{"formula": "rutile TiO2 with 4 interstitial H and 1 Ti vacancy in 16 formula units", "case": "lowest-energy configuration in the search, zero-stress geometry, symmetry P1, a ≤ b along the parent rutile axes", "xc": "PBEsol on r²SCAN+rVV10 geometries", "remark": "this method missed its lab check; the rutile cell can't hold a distortion that may lower it", "optical permittivity along a": 6.79, "optical permittivity along b": 6.78, "optical permittivity along c": 7.91}
{"formula": "interstitial H near the interface of SiO2 on Si0.75Ge0.25(110) strained to Si", "case": "0.3 Å into the Si0.75Ge0.25 from interface 1, bonded to 2 Si at charge +1, bonded to 1 Si at charge -1, Fermi level at the VBM of Si0.75Ge0.25, against H2 molecules", "xc": "r2SCAN", "remark": "one site in one model; its rebonding leaves an atom further out short of a bond; not checked against measurements", "formation energy (charge 0) [eV]": 1.42}